We ran r2SCAN on HSE06 geometries on the Zr(Hf)–v(O) pair in monoclinic HfO2 (charge +1, spin 1/2, on the O site with 3 Hf at a mean 2.08 Å, about C1 symmetry, nucleus: Hf with 7 O at 2.05 to 2.25 Å, 3.4 Å from the atom with the most spin) (remark: the isotropic part lacks core polarization) and found that its A_iso(¹⁷⁷Hf) is 14.0 MHz and its axial part (A∥ − A_iso)/2 of the ¹⁷⁷Hf hyperfine tensor is 0.38 MHz.